Calculated properties

| compound | system | method | remark | solute segregation energy to the energetically preferred site from a substitutional site in bulk TiSi<sub>2</sub> (negative if bound) [eV] |
|---|---|---|---|---|
| Ni substitution for Ti at the (113) TB of C54 TiSi<sub>2</sub> | one impurity atom per 0.72 nm², a being the shortest cell edge and c the longest | RPBE | not checked against measurements | -1.66 |